Computed values

reaction Ni(CH2CHCH2)(Cp)* → Ni(CH2CHCH2)* + (Cp)* on Al/Ni-terminated NiAl(110) precovered with 12.8 Al per nm², 0.94 nm² cell by optB88-vdW//rev-vdW-DF2 (remark: this method puts whole depositions too far uphill; the surface itself rearranges) -> reaction energy for separately adsorbed reactants and products -2.24 eV
stepped Si(001)-(2×1) with rebonded SB steps, H-terminated except at the reaction site, reaction SnCl4(g) → SnCl3* + Cl* (dissociative adsorption) at the two atoms of the upper terrace's last dimer (bare Si and bare Si), 4.73 nm² cell by rev-vdW-DF2//r2SCAN+rVV10 (remark: not checked against measurements; a bare dimer is flat rather than buckled in some state) -> reaction energy relative to the separated reactants -3.03 eV
the reaction cyclo[CH(CH2CH3)CH2CH2CH2CH2]* → cyclo[C(CH2CH3)CH2CH2CH2CH2]* + H* on Ir(111) by rev-vdW-DF2 (remark: not checked against measurements) -> reaction energy for separately adsorbed reactants and products 0.13 eV
dissociation of adsorbed Al(C₂H₅)₃F into adsorbed Al(C₂H₅)₂F and C₂H₅ on the Al-terminated RuAl(100) surface by RPBE//rev-vdW-DF2 (remark: this method puts whole depositions too far uphill) -> reaction energy for separately adsorbed reactants and products -0.31 eV
glassy TiO₂, reaction Ti-O + HF → Ti-F + H-O of one molecule with one Ti-O bond, at one 1.95 Å bond picked as typical, with the attacked Ti bonded to 6 O, and the leaving O to 3 Ti at angles of 107° and 135° to the bond by r2SCAN+rVV10 (remark: this method missed its lab check on reaction energies; a learned potential made the glass; other bonds change too; the search is unsure in glasses with a metal; the molecule splits at another bond first; the attacked bond doesn't fully break) -> ΔE_rxn (vs. free molecule + empty glass, negative = favourable) 0.01 eV
Re(0001) with a terrace Br density of 1.0 per nm², etch step *Re + *Br → ReBr(g) (the Re is an adatom, and takes Br from the terrace), 1.05 nm² cell by r2SCAN+rVV10 (remark: not checked against measurements) -> reaction energy with the products still adsorbed 0.38 eV, ΔEr to the lowest-energy adsorbed product found -0.05 eV
the reaction Ti(CH3)Cl3* → Ti(CH3)Cl2* + Cl* on Si-terminated C49-TiSi2(021) (axes a < c < b) by RPBE//rev-vdW-DF2 (remark: this method puts whole depositions too far uphill; the surface itself rearranges) -> reaction energy for separately adsorbed reactants and products -0.46 eV
fluorinated α-Al2O3(1-102), with 8.2 terminal F and 8.2 bridging F per nm², etch step *AlF3 + *O + HF(g) + HF(g) → *AlF3-F + *O-H + HF(g) (HF splitting its H-F bond over AlF3 and O, with a second HF as the proton's relay), 1.22 nm² cell by HSE06-D3(BJ)//r2SCAN+rVV10 (remark: not checked against measurements; the surface is metastable, as it has a lower form) -> overall reaction energy, separated reactants to separated products -1.30 eV
amorphous Si3N4 with 4.3 NH2 and 4.3 NH per nm², reaction [C4H8O]* + Mo(PhEt)2 → [C4H8O]Mo(PhEt)* + PhEt (Mo(PhEt)2 = bis(ethylbenzene)molybdenum) at a full inhibitor layer of butanal (bound by butanal → C4H8O*; 0.9 per nm²), 1.16 nm² cell by HSE06-D3(BJ)//r2SCAN+rVV10 (remark: not checked against measurements; its edge-sharing tetrahedra may be unusually reactive; one patch of a glass that a learned potential made; the slab has a lower form) -> E(adsorbed products) − E(separated reactants) 0.03 eV, overall reaction energy, separated reactants to separated products 1.00 eV
loss of one H atom from adsorbed CH₃CHCH₂ to the Co/Si-terminated CoSi(100) surface, leaving CH₃CHCH* and H* by rev-vdW-DF2 (remark: not checked against measurements) -> reaction energy for separately adsorbed reactants and products 0.10 eV
reaction TiCp(NH)Cl* → TiCpNCl* + H* on N/Ti-terminated TiN(100) by RPBE//rev-vdW-DF2 (remark: this method puts whole depositions too far uphill) -> reaction energy for separately adsorbed reactants and products 0.90 eV
dissociation of adsorbed cyclo[CH₂CH₂CHCHCH] into adsorbed CpH and H on the Al/Ir-terminated IrAl(110) surface by rev-vdW-DF2 (remark: not checked against measurements) -> reaction energy for separately adsorbed reactants and products -0.64 eV
wurtzite-type CoO(0001) surface with a bridging OH coverage of 5.7 nm⁻² (model of the native oxide of Co), reaction [C2H3O2]* + Hf(NMe2)4 → NMe2* + [C2H3O2]Hf(NMe2)3* (Hf(NMe2)4 = tetrakis(dimethylamido)hafnium) at a full inhibitor layer of acetic acid (bound by AcOH + OH* → C2H3O2* + H2O; 5.7 per nm²), less one molecule per cell,, 1.40 nm² cell by HSE06-D3(BJ)//r2SCAN+rVV10 (remark: not checked against measurements; other bonds change too) -> E(adsorbed products) − E(separated reactants) 0.11 eV
loss of one H atom from adsorbed CHNH to the Al/Co-terminated CoAl(110) surface, leaving HCN* and H* by RPBE//rev-vdW-DF2 (remark: not checked against measurements) -> reaction energy for separately adsorbed reactants and products -0.33 eV
MoO₂Cl₂(ads) → MoO₂Cl(ads) + Cl(ads) on the Mo(321) surface by RPBE//rev-vdW-DF2 (remark: this method puts whole depositions too far uphill) -> reaction energy for separately adsorbed reactants and products -0.74 eV
HfSi(210) surface reaction CHNH₂* → CHNH* + H* (Si-terminated slab, cell edges b < c < a) by RPBE//rev-vdW-DF2 (remark: not checked against measurements) -> reaction energy for separately adsorbed reactants and products 0.33 eV
reaction Ru(cyclo[C(CHCH3)CHCHCHCH])(EtCp)* → Ru(EtCp)* + cyclo[C(CHCH3)CHCHCHCH]* on Ru(10-11) by optB88-vdW//rev-vdW-DF2 (remark: this method puts whole depositions too far uphill) -> reaction energy for separately adsorbed reactants and products -0.73 eV
SiFI₂* dissociation to SiFI* + I* on Si-terminated RhSi(011), a MnP-type structure indexed with b < a < c by RPBE//rev-vdW-DF2 (remark: not checked against measurements) -> reaction energy for separately adsorbed reactants and products -0.36 eV
Ta(NH₂)Cl₂_ads → Ta(HCl)(NH)Cl_ads on TaN(101̄1) (ε phase, N surface termination) by r2SCAN+rVV10//rev-vdW-DF2 (remark: this method puts whole depositions too far uphill) -> reaction energy for separately adsorbed reactants and products 1.74 eV
SiO₂ (amorphous, OH surface density 4.1/nm²), etch step (*O)2SiF2 + NH3(g) → (*O)SiF2(NH2) + *OH (NH3 breaking the Si-O back bond; once the site has reacted with 1 HF), at the Si that starts bonded to F at 1.57, F at 1.58, O at 1.59 and O at 1.61 Å, whose 1.59 Å bond breaks, 1.45 nm² cell by rev-vdW-DF2//r2SCAN+rVV10 (remark: not checked against measurements; one patch of a glass that a learned potential made; one site of one small amorphous model; other bonds change too; the surface is metastable, as it has a lower form) -> reaction energy from separated reactants to product -0.05 eV
I atom transfer from adsorbed SiBrI to the Si-terminated Mo₃Si(110) surface, leaving SiBr* by RPBE//rev-vdW-DF2 (remark: not checked against measurements) -> reaction energy for separately adsorbed reactants and products -0.20 eV
the reaction cyclo[CCHCHCHCHCH]* → CHCHCHCHCHC* on Ru/Si-terminated CsCl-type RuSi(110) by optB88-vdW//rev-vdW-DF2 (remark: not checked against measurements) -> reaction energy for separately adsorbed reactants and products 1.08 eV
loss of one Cl atom from adsorbed SiCl₂CH₂CHCH₂ to the Ni/Si-terminated NiSi(111) surface, leaving SiClCH₂CHCH₂* and Cl* by r2SCAN+rVV10//rev-vdW-DF2 (remark: not checked against measurements; the surface itself rearranges) -> reaction energy for separately adsorbed reactants and products -0.68 eV
reaction Al(Me-amd)(CH3)* → Al(Me-amd)* + CH3* on Al-terminated θ-CuAl2(001) precovered with 8.2 N per nm², 1.46 nm² cell, Me-amd: N,N'-dimethylacetamidinate by RPBE//rev-vdW-DF2 (remark: this method puts whole depositions too far uphill; the surface itself rearranges; the search may have missed a lower arrangement of the layer; may include a further rebuilding of the surface) -> reaction energy for separately adsorbed reactants and products -0.10 eV